Simulation summary

- the gas-phase protolysis Hf(OH)3F + H2O → Hf(OH)4 + HF: ωB97X-D3(BJ) Hf–O internuclear separation for the new bond in the first-listed product 1.93 angstrom, MBO of the newly formed Hf–O bond in product 1 0.99, partial atomic charge (Hirshfeld) on Hf in product 1 0.88 e, d(H–F) of the new bond in the second product 0.93 angstrom, Mayer bond order of the second product's new hydrogen–fluorine bond 0.97
- the intermediate in the aqueous cleavage of the Hf-O bond of Hf(OH)3-OHf(OH)3 (a cluster model of HfO2) by HF, 2 further explicit waters, etchant at 1 mol/L, a path on which the metal first binds the new group; at this point: with the bond whole and a new group other than water on the metal: B3LYP-D4/C-PCM Hf–O(leaving group) distance 2.154 angstrom, internuclear separation R(Hf–F) of the new bond 2.006 angstrom, angle between the newly bound group and the leaving group at the reaction center 158 °
- gas-phase protolysis Hf(N(CH3)2)3Cp + HCOOH → Hf(N(CH3)2)2(HCOO)Cp + HN(CH3)2: ωB97X-D3(BJ) Hf–O internuclear separation for the new bond in the first-listed product 2.27 angstrom, MBO of the newly formed Hf–O bond in product 1 0.96, partial atomic charge (Hirshfeld) on Hf in product 1 0.63 e, d(H–N) of the new bond in the second product 1.01 angstrom, Mayer bond order of the second product's new hydrogen–nitrogen bond 0.98
- protonolysis reaction Hf(CH3O)4(g) + CH3CH2OH(g) → Hf(CH3CH2O)(CH3O)3(g) + CH3OH(g): ωB97X-D3(BJ) Hf–O internuclear separation for the new bond in the first-listed product 1.94 angstrom, MBO of the newly formed Hf–O bond in product 1 0.99, partial atomic charge (Hirshfeld) on Hf in product 1 0.87 e, d(H–O) of the new bond in the second product 0.96 angstrom, Mayer bond order of the second product's new hydrogen–oxygen bond 0.98